Computed values

compound  symmetry  system  method  remark  result  observed
tetradymite-type Bi2Te2Se  R-3m  As substituting for Bi, 1 in 14  r²SCANh  -  calculated largest gap near E_F 0.961 eV; calculated highest occupied to lowest unoccupied eigenvalue gap 0.961 eV  Bi2Te2Se (R-3m): band gap 0.3 eV (n-type)
rhombohedral LaBiPbSnO6  No. 146  -  r²SCAN  doubtful: two programs disagree under PBEsol  hole effective mass m_h* harmonically averaged over directions 3.025 m₀  -
SrCoRh4P2  Immm  -  PET-OMat-S (machine-learned potential)  -  atomic volume 15.4 A^3/atom  -
Zr2NbSe6  -  substitutional Te impurity at the Se site (next to 1 Nb and 2 Zr) in a sheet, on 1 of 18 sublattice sites  HSE06  -  D(E) averaged from about 0.4 eV below to about 0.4 eV above E_F 0.330 states/eV per atom  -
orthorhombic Rh4CuAl3  No. 47  neutral Cu-on-Rh antisite defect (next to 4 Al and 4 Cu), 32-atom simulation cell, with respect to the elemental phases  BEEF-vdW  doubtful: it includes the strain energy of another functional's geometry  defect formation energy 0.66 eV  -
Rb2TeBr4I2  I4/m  -  PBEsol  -  effective mass of electrons 0.45 m₀  -
hexagonal Nb3Se4  No. 176  (0001)-oriented surface, thickness t = 8.6 Å  r²SCAN  -  surface formation energy 1.08 J m-2  -
orthorhombic Sn3GeO8  No. 71  (0 0 1)-oriented surface, thickness t = 10.0 Å  HSE06  -  E_vac − E_CBM 5.76 eV  -
Ba2HfS4  P21/m  Cl substituting for S (site 1 of 3), 1 in 16  r²SCAN+D3(BJ)-ATM  -  calculated largest gap near E_F 2.851 eV; calculated highest occupied to lowest unoccupied eigenvalue gap 0.000 eV  -
tetragonal Y2Ge2Bi  No. 127  substitutional Cd impurity at the Bi site, on 1 of 6 sublattice sites  HSE12s  -  D(E) averaged from about 0.4 eV below to about 0.4 eV above E_F 0.405 states/eV per atom  -
monoclinic In6P2As3Sb  No. 10  neutral P monovacancy, 24-atom simulation cell, with respect to the elemental phases  HSE06  doubtful: it includes the strain energy of another functional's geometry  defect formation energy -0.32 eV  -
Li3AcAs2  C2/m  -  HSE06  -  calculated VBM–CBM gap 1.10 eV  -
w-BN  P63mc  In substituting for B, 1 in 36  r²SCAN  -  substitution energy E_sub 9.78 eV  -
orthorhombic V3WRu2  No. 65  (0 1 0)-oriented surface, thickness t = 19.1 Å  LDA  -  D(E) averaged from about 0.2 eV below to about 0.2 eV above E_F 0.829 states/eV per atom  -
tetragonal SrPd2Si2  No. 139  (1 0 0)-oriented surface, thickness t = 4.3 Å  r²SCAN+SOC  doubtful: it includes the strain energy of another functional's geometry  surface formation energy 1.07 J m-2  -
rhombohedral Ba2AuP  No. 166  (11-20)-oriented surface, thickness t = 18.5 Å  HSEsol+SOC  doubtful: it includes the strain energy of another functional's geometry  surface formation energy 0.61 J m-2  -
rhombohedral YRhH6  No. 166  -  DD-r²SCANH  -  calculated largest gap near E_F 2.061 eV; calculated highest occupied to lowest unoccupied eigenvalue gap 2.061 eV  -
monoclinic IrRu3Pt2Ni2Si8  No. 8  -  PET-OMat-S (machine-learned potential)  -  formation energy per atom -0.51 eV/atom  -
Cr3Si-type Mo3Si  -  substitutional Ta impurity at the Mo site, on 1 of 24 sublattice sites  HSE06  doubtful: it includes the strain energy of another functional's geometry  substitution energy E_sub -0.37 eV  -
h-W2N3  -  substitutional C impurity at the N site (3-fold site), on 1 of 24 sublattice sites  rVV10  -  substitution energy E_sub 2.13 eV  -
YbCu4Cd  F-43m  neutral H interstitial, 24-atom cell, from the pure elements  r²SCAN  -  defect formation energy 0.26 eV  -
cubic TiAl3  -  (1 1 1)-oriented surface, thickness t = 11.4 Å  OFR2  -  electron work function 4.39 eV  -
Ba2CaPt7Al2  C2/m  -  HSE03  -  D(E) averaged from about 0.4 eV below to about 0.4 eV above E_F 0.314 states/eV per atom  -
tetragonal HfTi2Al4  No. 139  substitutional In impurity at the Al site, on 1 of 16 sublattice sites  MS-PBEl  doubtful: it includes the strain energy of another functional's geometry  substitution energy E_sub 0.49 eV  -
In2Al3PAs4  Cm  (010) surface, 6.1 Å film  HSE06  -  E_vac − E_CBM 4.62 eV  -
tetragonal HfTiMoNi  No. 99  -  PET-OMat-S (machine-learned potential)  -  second-order elastic constant C44 33.99 GPa; ν_VRH 0.365; v_L (polycrystal) 4.652 km/s; speed of sound (shear waves, polycrystal) 2.146 km/s; Debye temperature from elastic wave velocities 285.8 K  -
orthorhombic Ga2TeSe  No. 62  2D sheet, 1 layer thick  LDA  -  cleavage energy E_cl 0.13 J m-2  -
Ra2ZnTeO6  Fm-3m  neutral Li interstitial, 30-atom cell, from the pure elements  MS1  doubtful: it includes the strain energy of another functional's geometry  defect formation energy 0.26 eV  -
orthorhombic La4Ag6CuNi  No. 42  -  r²SCAN  -  mean Ni–neighbor distance (3 nearest neighbors) 2.640 angstrom  -
rhombohedral Ca3MoO6  No. 148  substitutional Ta impurity at the Mo site (site 2 of 2), on 1 of 4 sublattice sites  HSE06  -  calculated largest gap near E_F 3.433 eV; calculated highest occupied to lowest unoccupied eigenvalue gap 0.693 eV; net μ_spin per cell 1 Bohr magnetons; maximum local spin moment 0.166 Bohr magnetons  -
rhombohedral BiSbTe3  No. 160  -  HSE03  -  calculated VBM–CBM gap 0.46 eV  -
cubic VMnCoSi  No. 216  (1 1 0)-oriented surface, thickness t = 7.9 Å  vdW-DF  -  magnetization M 0.04 μB per atom  -